Calculated properties

Formula; Symmetry; System; Theory; Remark; Result
GaIn3Se3Te; Pm; -; PBEsol+D3; doubtful: it includes the strain energy of another functional's geometry; enthalpy of formation -0.43 eV per atom
GeMg2O6Si; Cm; -; DFT-PBEsol; -; "a-axis lattice constant 10.88 Å; cell length b 2.875 Å; unit cell dimension c 6.395 Å; calculated density 4.216 g/cm^3; average nearest-neighbor distance 1.817 Å; angle between the a and c axes of the conventional cell 105.1 °"
Al3CuNi; P3m1; -; DFT-PBE; -; cell volume per atom 14.4 Å³/atom
O6RuSr2Ta; P4/mmm; +2.25% uniaxial deformation along [110]; SevenNet-l3i5 (machine-learned potential); -; "energy relative to the unstrained structure 3.676 meV per atom; uniaxial stress σ (positive in tension) 4.035 GPa"
MnFePtPd; Pmmm; on the lattice of MnFePtNi; DFT-PBEsol; -; "DOS within ~0.2 eV of EF 1.094 states/eV per atom; electron spin polarization in an energy window around EF -26.07 %; highest spin magnetic moment among all atomic sites 3.376 Bohr magnetons"
AlBN2; P-4m2; ε_biax = -1.2% in the (001) plane; LDA (VWN); -; me* 0.42 m_e
AlGa3N4; Pm; 4 GPa; DFT-r2SCAN; -; reciprocal of the direction-averaged inverse hole effective mass 0.534 m_e
OS3Ti2; Amm2; -1.6% uniaxial deformation along [010]; DFT (LDA); -; computed band-gap energy 0.00 eV
NbMoN2; Pmm2; on the lattice of WMoN2; DFT (LDA); -; "DOS within ~0.2 eV of EF 0.373 states/eV per atom; mean magnitude of the group velocity on the Fermi surface 4.893 10⁵ m/s"
H-phase CSTi2; -; 4 GPa; revTPSS; -; DOS within ~0.2 eV of EF 0.245 states/eV per atom
Al6N5P; Cm; ε_biax = -2% in the (001) plane; DFT-PBE; -; me* 0.27 m_e
Ge3N8Sn3; Pm; -; DFT (LDA); doubtful; reciprocal of the direction-averaged inverse hole effective mass 2.155 m_e
Ba3Sn2; P43212; -1.5% uniaxial strain along [001], other dimensions held; HSE06@PBE; doubtful: the k-points may have missed a band edge, or a crossing of bands; computed band-gap energy 0.88 eV
C2TiV; R-3m; -; DFT-PBE; -; "a-axis lattice constant 2.996 Å; unit cell dimension c 14.72 Å; calculated density 5.349 g/cm^3; average nearest-neighbor distance 2.108 Å; minimum first-shell distance around Ti 2.147 Å; longest Ti bond length in the first coordination shell 2.147 Å"
TaTi; Cmmm; -1.2% uniaxial deformation along [100]; CHGNet 0.3.0 (machine-learned potential); -; lowest zone-center optical phonon frequency (negative if imaginary) 62.26 cm⁻¹
STe3Zn4; P-43m; ε_biax = -1.6% in the (001) plane; HSE06@PBE; -; computed band-gap energy 1.88 eV